1. aluminum titanate (Al₂TiO₅) (Cmc2₁): DFT (r2SCAN) hole effective mass along [001] 1.6 m_0, hole effective mass along b 2.6 m_0, effective hole mass parallel to a 5.9 m_0
2. Sr6SbAs2P (P21/c): r²SCAN+rVV10 electric field gradient V_zz at Sb 13.4 ×10²¹ V/m², η of the EFG at Sb 0.67, magnitude of the Sb quadrupole coupling constant 176 MHz, highest pure quadrupole resonance frequency of antimony 49.1 MHz, electric field gradient V_zz at As -4.10 ×10²¹ V/m², η of the EFG at As 0.73